Simulation summary

- cyclo[CH2CH2CHCHCH] adsorbed on Mo(321): rev-vdW-DF2 smallest bond length between C of the adsorbate and Mo of the surface 2.21 Å, longest carbon-carbon bond length in the adsorbate 1.56 Å